r2SCAN+rVV10 with HSE06 band edges run on α-germanium(II) telluride, As_{i} (remark: a lower state may be missing; spin-orbit coupling matters here, and is left out; a charge may not be stable; this method missed its lab check) finished: (1+/0) charge transition level above the VBM = 0.12 eV, (1+/0) charge transition level below the CBM = 0.60 eV, (0/1-) charge transition level above the VBM = 0.16 eV, (0/1-) charge transition level below the CBM = 0.56 eV
DFT-LDA run on wurtzite Al0.67Sc0.33N with Mg on 4.17% of the cation sites and O on 4.17% of the anion sites, zero pressure, one Al30Sc16Mg2N46O2 SQS, single-domain state (remark: not checked against measurements) finished: elastic stiffness coefficient c11 (Voigt notation) = 304 GPa, elastic stiffness coefficient c12 (Voigt notation) = 161 GPa, elastic stiffness coefficient c13 (Voigt notation) = 141 GPa, elastic stiffness coefficient c33 (Voigt notation) = 163 GPa, elastic stiffness coefficient c44 (Voigt notation) = 105 GPa
TASK run on interstitial C near the interfaces of SiO2 on 4H-SiC(0001) and (000-1), 1.0 Å into the amorphous SiO2 from interface 1, the Si face, (0001), of 4H-SiC against SiO2, bonded to 1 H + 1 O + 1 Si at charge +2, bonded to 1 O + 3 Si at charge -2 (remark: one site in one model; the defect moves or rebonds away from this site; the same calculation in HSE06 missed its lab check) finished: effective correlation energy U_eff at charge state +1 = -0.73 eV
transition-state theory on PBEsol with r2SCAN+rVV10's prefactor run on isolated Al adatom on Au(111) (remark: the same calculation in r2SCAN+rVV10 missed its lab check on barriers; the prefactor is assumed, and may be tenfold off) finished: exchange frequency per pathway with a surface atom at 25 °C = 1.4e+07 s⁻¹, exchange frequency per pathway with a surface atom at 100 °C = 1.7e+08 s⁻¹, exchange frequency per pathway with a surface atom at 250 °C = 3e+09 s⁻¹, exchange frequency per pathway with a surface atom at 400 °C = 1.5e+10 s⁻¹
ωB97M-V//ωB97X-D3(BJ) run on gas-phase oxidative addition Ir(EtCp) + H2O → IrH(EtCp)(OH) (remark: this method missed its lab check on transition metals' reaction enthalpies; strong spin-orbit coupling is left out) finished: heat of reaction ΔH at 298 K = -270.6 kJ/mol, ΔrG(100 °C, 1 bar) = -204.7 kJ/mol, ΔrG(200 °C, 1 bar) = -186.8 kJ/mol, ΔrG(300 °C, 1 bar) = -168.9 kJ/mol, ΔrG(400 °C, 1 bar) = -151.1 kJ/mol
r2SCAN-D4/SMD//B3LYP-D4 run on process H2O + Si(SiH3)4 → Si(OH)(SiH3)3 + SiH4 in the aqueous phase, 1 M undissociated species in pure water, implicit solvent only (remark: checked against only a few measurements) finished: reaction free energy at 25 °C = -39.5 kJ/mol
r2SCAN with HSE06 band edges run on wurtzite indium mononitride [P63mc, no. 186], Si_{i}, with Δμ_Si = -2.71 eV relative to the elemental phase (remark: an unsure finite-size correction; a lower state may be missing; not checked against measurements) finished: defect formation energy at the valence band maximum (q = +4) = 0.24 eV, defect formation enthalpy with the Fermi energy at midgap = 1.60 eV
r2SCAN+rVV10//PBE0-D3(BJ) run on gas-phase reaction AlH2Br → AlH + HBr (remark: the same calculation in ωB97M-V missed its lab check) finished: ΔH_rxn at 298 K = 297.4 kJ/mol
HSE06 hybrid DFT run on zinc-blende Si0.5Ge0.5, B_{i}, an ordered alloy, charge 0, spin 1/2, about Cs symmetry, nucleus: B with 2 Si at 1.95 to 1.96 Å and 1 Ge at 1.98 Å, part of the defect, 1.98 Å from the atom with the most spin (remark: this charge is never the stable one; rough, as it's sensitive to the k-mesh; in a test radical the isotropic part was over 25% off the all-electron value) finished: smallest-magnitude principal value of the ¹¹B hyperfine tensor = -0.74 MHz, middle ¹¹B hyperfine tensor eigenvalue (ordered by magnitude) = -1.65 MHz, ¹¹B principal hyperfine component Azz (largest in magnitude) = 3.61 MHz, core contribution to A_iso(¹¹B) = -0.86 MHz
scalar-relativistic LDA run on Rb–Ag pair (neutral atoms, isolated), lowest potential curve found, separated-atom asymptote set to zero (remark: not checked against measurements) finished: interatomic potential energy U(r) at r = 1.3 Å = 51.46 eV, interatomic potential energy U(r) at r = 1.4 Å = 33.50 eV, interatomic potential energy U(r) at r = 1.5 Å = 21.69 eV, interatomic potential energy U(r) at r = 1.6 Å = 13.89 eV, interatomic potential energy U(r) at r = 1.8 Å = 5.273 eV, interatomic potential energy U(r) at r = 2 Å = 1.394 eV
scalar-relativistic LDA run on Pd–Ir pair (neutral atoms, isolated), spin treatment: unrestricted, state: lowest found (remark: unlike r2SCAN's) finished: net number of unpaired spins at a separation of 0.7 Å = 1
HISS run on diamond cubic Si [Fd-3m], Al on Si's site next to a vacancy of Si, net spin 2 μB at charge -1 and 1 μB at charge -2 (remark: the spin is unsure; it has rearranged away from the named sites; one vibration describes it poorly; such values missed their lab check) finished: Huang-Rhys parameter for charge state -1, from the relaxed geometry of charge state -2 = 9.0, ħΩ (charge -1, -1/-2 configuration coordinate) = 18 meV, Huang-Rhys parameter for charge state -2, from the relaxed geometry of charge state -1 = 14, ħΩ (charge -2, -1/-2 configuration coordinate) = 23 meV
rev-vdW-DF2 run on SiCl(CH3)3* → SiCl(CH3)2* + CH3* on Co(0001) (remark: not checked against measurements) finished: ΔrE for separately adsorbed species = -0.55 eV
ωB97M-V/C-PCM//B3LYP-D4 run on Ge–H bond scission by OH⁻(aq) in the Ge(GeH3)2F-H cluster model of germanium, 3 extra explicit H2O, [etchant] = 1 M, associative pathway (remark: this method missed its lab check) finished: Gibbs free energy of association of the separated reactants into the reactant complex at 25 °C = 43.5 kJ/mol, free energy of TS1 with respect to the isolated reactants at 25 °C (Ge–O formation with 2 H transfers) = 30.2 kJ/mol, relative free energy ΔG of the adduct IM1 at 25 °C (separated reactants taken as zero) = -15.0 kJ/mol, Gibbs free energy change at 25 °C from the separated reactants to the second intermediate, with the bond broken and a new group bonded to the central atom = 89.5 kJ/mol, Gibbs free energy of TS3 (H transfer) relative to the separated reactants at 25 °C = 87.3 kJ/mol, Gibbs free energy of the product complex relative to the separated reactants at 25 °C = -32.0 kJ/mol
harmonic transition-state theory on optB88-vdW//rev-vdW-DF2 run on SiClF2* → SiClF* + F* on the Mo/Si-terminated (110) surface of tetragonal MoSi2 (remark: the same calculation in rev-vdW-DF2 missed its lab check on barriers) finished: log10 of the rate constant of the forward reaction in s⁻¹ at 200 °C = 3.9, log10 of the rate constant of the forward reaction in s⁻¹ at 300 °C = 5.5, log10 of the rate constant of the forward reaction in s⁻¹ at 400 °C = 6.6, log₁₀(k_−1/s⁻¹), reverse step, per site with θ = 1 for each reacting adsorbate, T = 300 °C = 11.5
ωB97M-V//ωB97X-D3(BJ) run on the gas-phase dissociation MeCH=NH⁺ → HCNH⁺ + CH3, parent molecule: ethanimine (remark: not checked against measurements) finished: dissociation energy at 0 K = 1.49 eV